Task: estimate the r2SCAN+rVV10 result for HgPSe2S [P-1].
Answer: E_f -0.23 eV per atom

Task: estimate the r2SCAN meta-GGA result for a random alloy of V0.233Mn0.767B [Cmcm].
Answer: E_f -0.53 eV per atom

Q: What does r2SCAN+rVV10 give for a random solid solution of PbxCd1−xSe (x = 0.857) [Fm-3m]?
A: The E_f is -0.66 eV per atom.

Q: What does r2SCAN meta-GGA give for a random solid solution of MnxCo1−xB (x = 0.5) [Pnma]?
A: The E_f is -0.33 eV per atom.

Q: What does r2SCAN+rVV10 give for BS [P-3m1]?
A: The E_f is -0.48 eV per atom.

Task: estimate the r2SCAN meta-GGA result for a random solid solution of In6W0.5Te0.5O12 [R-3].
Answer: E_f -1.83 eV per atom

Task: estimate the r2SCAN meta-GGA result for the ytterbium ruthenium boride YbRu3B2 [P6/mmm].
Answer: E_f -0.42 eV per atom

Task: estimate the r2SCAN+rVV10 result for a random solid solution of SnS1−xSex (x = 0.9) [Pnma].
Answer: E_f -0.48 eV per atom

Q: What does r2SCAN+rVV10 give for Sr2FeIr [R3m]?
A: The E_f is -0.10 eV per atom.

Task: estimate the r2SCAN meta-GGA result for a random solid solution of ZrxHf1−xGe2 (x = 0.5) [Cmcm].
Answer: E_f -0.55 eV per atom

Q: What does r2SCAN+U give for the calcium vanadium oxide Ca5VO6 [C2/m]?
A: The E_f is -3.08 eV per atom.

Q: What does r2SCAN meta-GGA give for a random solid solution of YMg1−xZnx (x = 0.267) [Pm-3m]?
A: The E_f is -0.17 eV per atom.

Q: What does r2SCAN meta-GGA give for a random alloy of BaMo0.9W0.1O4 [I41/a]?
A: The E_f is -2.77 eV per atom.

Q: What does r2SCAN+rVV10 give for a random solid solution of InxGa1−xAs (x = 0.111) [F-43m]?
A: The E_f is -0.42 eV per atom.

Task: estimate the r2SCAN meta-GGA result for a random solid solution of (ScxAl1−x)2O3 (x = 0.9375) [Ia-3] (remark: The cell didn't keep the structure that is given, since the atoms of one kind of site moved 0.12 Å together, so its values are those of a distorted form).
Answer: E_f -3.81 eV per atom

Q: What does r2SCAN+rVV10 give for WSeS [P-6m2]?
A: The E_f is -0.75 eV per atom.

Task: estimate the r2SCAN meta-GGA result for V5Se4 [C2/m].
Answer: E_f -0.88 eV per atom

Q: What does r2SCAN meta-GGA give for kesterite-type Cu2MgSnSe4?
A: The E_f is -0.61 eV per atom.

Task: estimate the r2SCAN+rVV10 result for a random solid solution of CdxV1−xS (x = 0.938) [P6_3mc].
Answer: E_f -0.78 eV per atom

Q: What does r2SCAN meta-GGA give for a random alloy of ScSe0.5As0.5 [Fm-3m]?
A: The E_f is -1.75 eV per atom.

Q: What does r2SCAN+rVV10 give for LaI2Br [Cmcm]?
A: The E_f is -1.94 eV per atom.

Q: What does r2SCAN meta-GGA give for ordered In0.25Al0.75As [P-43m]?
A: The E_f is -0.56 eV per atom.

Q: What does r2SCAN+rVV10 give for C20H28N8Na2NiO6 [P-1]?
A: The E_f is -0.30 eV per atom.

Q: What does r2SCAN meta-GGA give for a random solid solution of (InxLa1−x)2O3 (x = 0.896) [Ia-3]?
A: The E_f is -2.01 eV per atom.

Q: What does r2SCAN meta-GGA give for the calcium silver vanadium oxide CaAgVO4 [Pnma]?
A: The E_f is -2.41 eV per atom.

Q: What does r2SCAN+rVV10 give for the aluminum sulfide AlS [R-3m]?
A: The E_f is -1.00 eV per atom.

Q: What does r2SCAN+rVV10 give for B8 MgTe?
A: The E_f is -1.01 eV per atom.
Measurements on MgTe (wurtzite, P63mc) find a formation enthalpy of -209.2 kJ/mol (298 K).

Task: estimate the r2SCAN meta-GGA result for La4Ti3O12 [R-3].
Answer: E_f -3.65 eV per atom

Task: estimate the r2SCAN meta-GGA result for a random alloy of Hf0.75V0.25O2 [P21/c].
Answer: E_f -3.46 eV per atom

Q: What does r2SCAN meta-GGA give for BaPt2P3 [P21/c]?
A: The E_f is -1.04 eV per atom.

Task: estimate the r2SCAN+rVV10 result for Hg2SbF5 [P1].
Answer: E_f -1.92 eV per atom

Task: estimate the r2SCAN+rVV10 result for a random solid solution of CdxMg1−xTe (x = 0.886) [F-43m].
Answer: E_f -0.57 eV per atom